LAK ΔSCF on r²SCAN geometries gives an O atom (of a hydroxyl; neighbours Ga at 1.97 Å (which has 4 O), In at 2.19 Å (6 O); H at 0.969 Å; 0.97 Å from the defect) at interstitial H (charge -1; as a hydroxyl; nearest metals Ga at 2.4 Å, Ga at 2.5 Å, Zn at 2.5 Å, Ga at 2.8 Å and In at 2.8 Å) in amorphous InGaZnO4 (cooled at 3 K/ps) (remark: a learned potential made the glass; the structure isn't a minimum in HSE06; metals trap two of the electrons, and in HSE06 such forms are almost never as stable as charge +1; includes a lasting rearrangement of the glass; without the cell's charged background, about 0.2 eV higher per unit of positive charge) an O 1s core-level binding energy shift relative to the O average in the defect-free film of 1.07 eV.